At the MS0 level, a neutral V_Na center in CsNaSe [P4/nmm] (supercell of 24 atoms) shows a total spin magnetic moment of the cell of 0.999 μ_B and a highest spin magnetic moment among all atomic sites of 0.133 μ_B.
At the r²SCAN level, the (112̄0) surface plane of ZnAlPS [R3m] (thickness t = 17.2 Å) shows a calculated smallest direct gap of 2.507 eV.
At the HSE06 level, the (010) surface plane of Ca₃Pd₂Au [Cmmm] (thickness t = 22.2 Å) (remark: doubtful: it includes the strain energy of another functional's geometry) shows a surface energy per unit area of 0.7 J/m².
At the rMS-RPBEl level, Sm2O2S [P-3m1] shows an average DOS within approximately ±0.4 eV of the Fermi level of 1.181 states/eV per atom, an electron spin polarization in an energy window around EF of 100 % and a highest spin magnetic moment among all atomic sites of 4.988 μ_B.